Calculated properties

formula  space group  method  absorption of a small sphere in water (400 to 700 nm) [μm²/μm³]  absorption of a small sphere in water (700 to 1350 nm) [μm²/μm³]
TiNb2Zn  P4/mmm  r²SCAN  11  4.2